Computed values

Calculations on TaNb₂N₃ [R32, No. 155] with DFT-PBEsol yield a compression modulus of 346 GPa.

With DFT-PBEsol, we obtain for Pb₂Sn₂HgS₅ [Cm, No. 8] (Cm order with 62% unlike pairs) a cell volume per atom of 24.6 Å³ per atom.

Calculations on C22H24Te4 [P-1] with r²SCAN+D3(BJ) yield a cell volume per atom of 11.3 Å³ per atom.

With DFT (LDA), we obtain for CuNb₂O₆ [C2/m, No. 12] (remark: not the ground state; doubtful: it includes the strain energy of another functional's geometry) a ΔEf of -2.31 eV per atom.

Calculations on C₆H₈N₂O₂ [P2₁/c, No. 14] (+2% biaxial strain in the (010) plane) with r²SCAN0 yield a calculated smallest valence-to-conduction band gap at the same k-point of 4.248 eV.

With DFT-HSE06, we obtain for AuSbTe [C2/m] (remark: doubtful: it includes the strain energy of another functional's geometry) a ΔEf of -0.07 eV per atom.

Calculations on HfSnPt₂S₈ [C2/m, No. 12] with MS1 (remark: doubtful: the gap is so narrow that the bands may be crossed or inverted) yield a calculated smallest valence-to-conduction band gap at the same k-point of 1.002 eV.

Calculations on TiCo [Pm-3m, No. 221] (-3.6% uniaxial strain along [111], other dimensions held) with PBEsol+DMFT yield a largest paramagnetic-state d-shell local moment at long times of 0.362 μB, a largest instantaneous d-shell moment m_inst of 1.625 μB and a QP mass enhancement of 1.508.

With DFT-PBEsol, we obtain for Co₄Ni₅Pt [Amm2, No. 38] (+5.4% shear strain between [100] and [001]) a net magnetic moment μ of 1.03 μB per atom.

Calculations on CaPdAgPb₂ [I-4m2, No. 119] with DFT-r2SCAN yield a calculated band-gap energy of 0.00 eV.

With PET-OMat-S (machine-learned potential), we obtain for La2Ir3CuZn4 [P-4m2] a ΔEf of -0.42 eV per atom.

With DFT-r2SCAN, we obtain for Zn₃CdHgSeTe₄ [Pm, No. 6] (+3% uniaxial strain along [010], other dimensions held) a mean nearest-neighbour (NN) spacing of 2.656 Å, a distance from mercury to the closest atom in its first coordination shell of 2.798 Å and a maximum first-shell Hg–neighbour separation r_max of 2.831 Å.